Computed values

InAl3O6 (space group R3), Cd-on-In substitution (Cd_In), 1-in-4 replacement by PET-OMat-S+D3(BJ) (machine-learned potential) => ΔE_sub 2.27 eV
Ge3Si3N8 (space group Imm2), S-on-N substitution (S_N) (site 4 of 4), 1-in-16 replacement by PBE+D3(BJ) (remark: doubtful: it includes the strain energy of another functional's geometry) => ΔE_sub 3.58 eV
silicon carbide (space group P3m1), B-on-C substitution (B_C) (site 5 of 5), 1-in-20 replacement by GGA-PBE => ΔE_sub 2.03 eV
LiInBr2I2 (space group P2/m), Ge-on-In substitution (Ge_In), 1-in-4 replacement by SevenNet-l3i5+D3(BJ) (machine-learned potential) => ΔE_sub 1.11 eV
Pd2As (space group P31m), Si substituting for As (site 1 of 2), 1 in 9 by GGA-PBEsol => ΔE_sub -1.05 eV
Pd6GeSi2 (space group P3), Al-on-Si substitution (Al_Si) (site 1 of 2), 1-in-6 replacement by PET-OMat-S (machine-learned potential) => ΔE_sub -0.41 eV
Ti2InC (space group P63/mmc), Cd substituting for In, 1 in 8 by r²SCAN => ΔE_sub 0.61 eV
In2GaSb3 (space group P3m1), Sn-on-In substitution (Sn_In) (site 1 of 2), 1-in-8 replacement by GGA-PBEsol => ΔE_sub 0.57 eV
InGa4As5 (space group R3m), Hg-on-Ga substitution (Hg_Ga) (site 1 of 4), 1-in-16 replacement by r2SCAN+D4 (remark: doubtful: it includes the strain energy of another functional's geometry) => ΔE_sub 1.68 eV
Ti3InN4 (space group Pm-3m), C substituting for N (next to 6 Ti), 1 in 16 by MACE-MPA-0 (machine-learned potential) => ΔE_sub 1.31 eV
TiTaAl6 (space group Cmmm), In substituting for Al (site 3 of 3), 1 in 24 by r²SCAN => ΔE_sub 1.07 eV
rutile VO2 (space group P42/mnm), N substituting for O, 1 in 16 by LDA => ΔE_sub 3.21 eV
WMoS4 (space group P-6m2), Cr-on-Mo substitution (Cr_Mo), 1-in-4 replacement by PET-OMat-S (machine-learned potential) (remark: doubtful: it includes the strain energy of another functional's geometry) => ΔE_sub 0.75 eV
SrAlSi (space group P-6m2), Ga-on-Al substitution (Ga_Al), 1-in-8 replacement by r²SCAN => ΔE_sub -0.23 eV
B1 strontium sulfide, Se-on-S substitution (Se_S), 1-in-27 replacement by AM05 (remark: doubtful: it includes the strain energy of another functional's geometry) => ΔE_sub 0.18 eV
monoclinic ZrO2 (space group P21/c), Y substituting for Zr, 1 in 8 by GGA-PBE => ΔE_sub 2.25 eV
B20 PtAl, Zn-on-Al substitution (Zn_Al), 1-in-16 replacement by GGA-PBEsol => ΔE_sub 1.22 eV
In3GaSe3S (space group P3m1), Te substituting for S, 1 in 4 by r2SCAN+D4 (remark: doubtful: it includes the strain energy of another functional's geometry) => ΔE_sub 0.74 eV
Fe2TeSO8F2 (space group C2), Ni-on-Fe substitution (Ni_Fe), 1-in-4 replacement by GGA-PBE (remark: doubtful: it includes the strain energy of another functional's geometry) => ΔE_sub 2.11 eV
MnFe6Co (space group P4/mmm), Ir-on-Co substitution (Ir_Co), 1-in-4 replacement by r²SCAN (remark: doubtful: it includes the strain energy of another functional's geometry) => ΔE_sub -0.19 eV
Ta2Nb4C3 (space group Cm), Hf substituting for Ta (site 2 of 2), 1 in 6 by PET-OMat-S (machine-learned potential) => ΔE_sub 0.00 eV
BiSbSe2Te (space group R3m), Br-on-Te substitution (Br_Te), 1-in-7 replacement by PBE+D3(BJ) => ΔE_sub -0.11 eV
half-Heusler ZrPdSn, In-on-Sn substitution (In_Sn), 1-in-8 replacement by r2SCAN+D3(BJ) => ΔE_sub 1.01 eV
Sn4S3Se2Te3 (space group Pm), Br-on-Se substitution (Br_Se) (site 1 of 2), 1-in-4 replacement by PBE+D3 => ΔE_sub -0.77 eV